Zn2Hf [No. 194] / r2SCAN / states at the Fermi level 0.22 per eV per atom
Au3RuNb12 [No. 47] / r2SCAN / mean Bader basin volume (Nb) 15.9 Å³ / mean Bader basin volume (Ru) 21.4 Å³ / mean Bader basin volume (Au) 22.8 Å³
GaRh2Sc3 [No. 123] / r2SCAN / interband ε2 (0.5 eV) 42 / interband ε2 (0.75 eV) 34 / interband ε2 (1 eV) 37 / interband ε2 (1.25 eV) 30 / interband ε2 (1.5 eV) 23 / interband ε2 (2 eV) 14
ZnRaO2 [No. 152] / r2SCAN / energy above hull 0.0 meV/atom / cohesive energy 4.31 eV/atom / density 7.57 g/cm³ / formation energy with spin-orbit coupling -2.161 eV/atom